Computed values

Task: estimate the r²SCAN result for HfNbO4 (P-42_1m, tetragonal).
Answer: cell parameter a 4.822 Å and c 6.314 Å

Task: estimate the r²SCAN result for W_Fe in L12 FePd3 (1 out of 8).
Answer: cell parameter a 3.868 Å, average distance from the dopant site to its 12 nearest neighbors 2.725 Å and ΔV/V (per-atom volumes) 0.592 %

Q: What does r²SCAN give for Na_Al in rhombohedral AlLaO3 (R-3c, rhombohedral) (1 out of 8)?
A: The cell parameter a is 5.448 Å, the c is 13.16 Å, the average distance from the dopant site to its 6 nearest neighbors is 2.108 Å and the ΔV/V (per-atom volumes) is 3.354 %.

Q: What does r²SCAN give for C3NTa6 (R3, rhombohedral)?
A: The cell parameter a is 5.402 Å and the c is 15.02 Å.